Simulation summary

HSE06-D3(BJ)//r²SCAN+rVV10 gives the reaction [C2H3O2]* + Hf(NMe2)4 → NMe2* + [C2H3O2]Hf(NMe2)3* (Hf(NMe2)4 = tetrakis(dimethylamido)hafnium) at a full inhibitor layer of acetic acid (bound by AcOH + OH* → C2H3O2* + H2O; 5.6 per nm²) on Cu2O(100) with 5.6 bridging OH/nm² (model of native copper oxide) (1.43 nm² surface unit cell) (remark: not checked against measurements; an unconfirmed saddle) a transition-state energy referenced to the reactants at infinite separation of 1.10 eV and an activation energy Ea referenced to the adsorbed state of 1.43 eV.
r²SCAN+rVV10 gives the reaction Al(CH3)3(g) + NH2* → NH(Al(CH3)2)* + CH4(g) (exchange with a surface group; the two bonds swap partners) at a surface Ga atom on otherwise unpassivated GaN(10-10) surface (adjacent N-H group, surface supercell of 1.32 nm²) a transition-state interatomic distance of the Al–N bond made in the reaction of 1.88 Å, a transition-state interatomic distance of the C–H bond made in the reaction of 1.41 Å, a TS bond length of the Al–C bond that is cleaved of 2.19 Å, a TS bond length of the N–H bond that is cleaved of 1.37 Å and a lower bound on the size of the imaginary frequency along the reaction coordinate at the TS of 1359 cm-1.
rev-vdW-DF2 gives the transition state for diffusion of H into the ferromagnetic Ni(111) surface (2.1 H atoms/nm², between its most stable site on the surface and that up to 2.15 Å deep) a greatest distance moved by a host atom of 0.12 Å and a host-lattice strain energy of 0.20 eV.
GGA-PBEsol gives the band of the Si-H stretch of SiH bonded to three C (5 modes per cell) at the reacting site before the step Si-H* + MoO2Cl2 → Si-MoO2Cl* + HCl on 4H-SiC(0001), with one H on each top Si atom (1.0 nm² cell) (remark: not checked against measurements) an IR intensity per cell with the field normal to the surface of 62 km/mol.
LC-ωPBE-D3(BJ)/SMD//B3LYP-D4 gives the transformation of Si(CH3)(NH2)2(NHSiH3) + H3PO4 into Si(CH3)(NH2)2(OP(O)(OH)2) + SiH3(NH2) with H2O as the solvent (un-ionized molecules at 1 M in pure water, without explicit solvation) (remark: checked against only a few measurements) a ΔG at 25 °C of -80.3 kJ mol⁻¹.
HSE06 ΔSCF on r²SCAN+rVV10 geometries predicts that a C atom (in C2H2; bonded to H and C, and to Si of the surface; one of 2 alike) of reacted C2H2 (inserted into a surface Si-Si bond) on dimerized Si(100) (2×1) with a monolayer of H, one on each dimer atom (surface coverage 0.85 nm⁻²) (remark: not checked against measurements; other products may be lower; less sure, as electrons probably drifted into a level that the hole pulls down) has a BE(C 1s) − BE(C 1s of C bonded to H and C in gaseous C2H2) of -2.86 eV.
DD-RSH-CAM predicts that the point defect Co_i in hexagonal cadmium selenide (remark: a lower state may be missing; a further charge may be stable; this method missed its lab check) has a maximum stable charge state of 2 e and a minimum stable charge q_min of 0.00 e.
r²SCAN-D4//ωB97X-D3(BJ) predicts that the gas-phase ligand-exchange reaction WCl6 + Al(C2H5)3 → W(C2H5)Cl5 + Al(C2H5)2Cl (remark: not checked against measurements) has an enthalpy of reaction at 298 K of -66.7 kJ mol⁻¹.